melt-quenched amorphous Ge₄₈Si₅Sb₉Se₃₈ | r2SCAN with HSE06's shift (remark: a learned potential made the glass; this method failed a lab check: Tauc gap, between like materials) | theoretical optical gap E_opt from Tauc extrapolation: 0.566 eV